Computed values

At the r2SCAN level, a (1 1 0)-oriented Cu<sub>2</sub>MgSiS<sub>2</sub>Se<sub>2</sub> surface (#42) (t<sub>film</sub> = 11.0 Å) shows an average nearest-neighbor distance ⟨d<sub>NN</sub>⟩ of 2.244 Å, an extent of the slab's atomic coordinates along the surface normal of 10.81 Å and a minimum distance between any two atoms of 2.037 Å.

At the HSE06 level, the (100) surface of Rb2HgGeSe4 (I-4) (15.5 Å film) shows an average nearest-neighbor distance ⟨d<sub>NN</sub>⟩ of 2.659 Å, an extent of the slab's atomic coordinates along the surface normal of 14.64 Å and a minimum distance between any two atoms of 2.278 Å.

According to HSE06, a (11-20)-oriented BeK<sub>4</sub>P<sub>2</sub> surface (#166) (t<sub>film</sub> = 5.5 Å) has an average nearest-neighbor distance ⟨d<sub>NN</sub>⟩ of 2.582 Å, an extent of the slab's atomic coordinates along the surface normal of 3.516 Å and a minimum distance between any two atoms of 1.975 Å.

According to r2SCAN, a (1 0 0)-oriented Ag<sub>2</sub>Au surface (#71) (t<sub>film</sub> = 8.5 Å) has an average nearest-neighbor distance ⟨d<sub>NN</sub>⟩ of 2.831 Å, an extent of the slab's atomic coordinates along the surface normal of 7.096 Å and a minimum distance between any two atoms of 2.822 Å.

At the HSE06 level, the (11-20) surface of Pb2CdSnSe4 (R3m) (6.3 Å film) shows an average nearest-neighbor distance ⟨d<sub>NN</sub>⟩ of 2.696 Å, an extent of the slab's atomic coordinates along the surface normal of 4.437 Å and a minimum distance between any two atoms of 2.496 Å.

According to r2SCAN, a (1 1 0)-oriented ZnCaP surface (#12) (t<sub>film</sub> = 11.2 Å) has an average nearest-neighbor distance ⟨d<sub>NN</sub>⟩ of 2.569 Å, an extent of the slab's atomic coordinates along the surface normal of 10.22 Å and a minimum distance between any two atoms of 2.339 Å.

At the HSE06 level, a (11-20)-oriented Zn<sub>2</sub>MgSSe<sub>2</sub> surface (#156) (t<sub>film</sub> = 4.0 Å) shows an average nearest-neighbor distance ⟨d<sub>NN</sub>⟩ of 2.356 Å, an extent of the slab's atomic coordinates along the surface normal of 2.682 Å and a minimum distance between any two atoms of 2.283 Å.

At the HSE06 level, the (100) surface of FrAuI2Cl (I4/mmm) (16.2 Å film) shows an average nearest-neighbor distance ⟨d<sub>NN</sub>⟩ of 2.789 Å, an extent of the slab's atomic coordinates along the surface normal of 16.51 Å and a minimum distance between any two atoms of 2.285 Å.

According to r2SCAN, a (10-10)-oriented Ag<sub>7</sub>Au<sub>2</sub> surface (#189) (t<sub>film</sub> = 6.9 Å) has an average nearest-neighbor distance ⟨d<sub>NN</sub>⟩ of 2.805 Å, an extent of the slab's atomic coordinates along the surface normal of 4.769 Å and a minimum distance between any two atoms of 2.781 Å.

According to r2SCAN, a (0 1 0)-oriented Cu<sub>2</sub>Mg<sub>5</sub>Ca surface (#71) (t<sub>film</sub> = 4.1 Å) has an average nearest-neighbor distance ⟨d<sub>NN</sub>⟩ of 2.719 Å, an extent of the slab's atomic coordinates along the surface normal of 2.937 Å and a minimum distance between any two atoms of 2.646 Å.

At the r2SCAN level, the (100) surface of HfNb2VC4 (I4/mmm) (8.9 Å film) shows an average nearest-neighbor distance ⟨d<sub>NN</sub>⟩ of 2.114 Å, an extent of the slab's atomic coordinates along the surface normal of 6.813 Å and a minimum distance between any two atoms of 1.947 Å.

At the r2SCAN level, a (11-20)-oriented BiSnAg surface (#166) (t<sub>film</sub> = 9.0 Å) shows an average nearest-neighbor distance ⟨d<sub>NN</sub>⟩ of 2.836 Å, an extent of the slab's atomic coordinates along the surface normal of 7.145 Å and a minimum distance between any two atoms of 2.695 Å.